Rh5ZrBaAs2 (P4/mmm, #123)
functional: DFT (PBE)
density: 8.81 g/cm³
cohesive energy: 5.54 eV/atom
states at Fermi level: 0.66 per eV per atom